{"formula": "Mg1 O6 Sn2 Zn1", "sg": "R3, #146", "case": "+1.2% (0001) biaxial strain", "xc": "DFT-PBEsol", "relative change in the (0001) interplanar spacing [%]": -0.972}
{"formula": "As1 Na1 Te2", "sg": "P4/mbm, #127", "case": "under 3 GPa", "xc": "DFT-PBEsol", "volumetric change [%]": -10.56}
{"formula": "cadmium iodide", "case": "two-dimensional structure, in-plane εxx = εyy = +2%", "xc": "DFT-r2SCAN", "E(ε) − E(0) [meV atom⁻¹]": 4.105, "mean in-plane stress (σxx + σyy)/2 (negative in compression) [N/m]": 0.692}
{"formula": "C6 Hf2 Nb1 Ti3", "sg": "C2/m, #12", "xc": "MACE-MPA-0 (machine-learned potential)", "lowest optical-branch frequency at the BZ center (negative for an imaginary mode) [1/cm]": 126.2}